* Ga_Si defect near the interface between amorphous SiO2 and the amorphous InGaZnO4 beneath it, within a-SiO2, 5.7 Å beyond interface 1, first shell of 4 O: HISS (remark: one site in one model; involves a charge at which the stack's own anions bond to each other; the same calculation in HSE06 missed its lab check) (+1/0) charge transition level above the VBM of amorphous InGaZnO4 0.52 eV
* Ga on Hf's site near the interface of amorphous HfO2 on amorphous InGaZnO4, 5.9 Å into the amorphous HfO2 from interface 2, at a site bonded to 7 O: HSE (remark: one site in one model; a metastable level; this method missed its lab check) (0/-1) charge transition level above the VBM of amorphous InGaZnO4 1.08 eV, thermodynamic transition level (0/-1), energy below the conduction band minimum of amorphous InGaZnO4 1.54 eV, (0/-1) charge transition level above the VBM of amorphous HfO2 0.71 eV, thermodynamic transition level (0/-1), energy below the conduction band minimum of amorphous HfO2 4.85 eV